Computed values

crystal & case & functional & remark & result \\
\hline
(101) face of α-cristobalite (SiO2) bearing 4.9 single silanols (≡Si–OH) per square nanometre & reaction Ta-O-H* + SiH(NMe2)3 → Ta-O-SiH(NMe2)2* + HNMe2 (next cycle's ligand exchange; following O-H* + TaCl5 → O-TaCl4* + HCl and then O-TaCl4* + H2O → O-TaCl3(OH)* + HCl and then O-TaCl3(OH)* + H2O → O-TaCl2(OH)2* + HCl and then O-TaCl2(OH)2* + H2O → O-TaCl(OH)3* + HCl and then O-TaCl(OH)3* + H2O → O-Ta(OH)4* + HCl; the grafted Ta is bonded to one O and one OH of the surface), simulation box cross-sectional area: 1.63 nm2 & HSE06-D3(BJ)//r2SCAN+rVV10 with a ωB97M-V cluster correction & not checked against measurements & adsorption energy E_ads of the reactant (negative = exothermic) -1.30 eV; reaction energy with reactants and products at infinite separation -1.07 eV; energy of the adsorbed products relative to the separated reactants, prior to desorption -1.50 eV; energy change on desorption of the product molecule (adsorbed → gas) 0.43 eV \\
Ge(111), with one H on each top Ge atom & etch step (*Ge)3Ge(NH2) + H2O(g) → (*Ge)2Ge(NH2)(OH) + *GeH (H2O breaking the Ge-Ge back bond), 1.25 nm² cell & HSE06-D3(BJ)//r2SCAN+rVV10 with a ωB97M-V cluster correction & not checked against measurements & adsorption energy E_ads before reaction (negative = exothermic) -0.31 eV; reaction energy from separated reactants to product 0.77 eV \\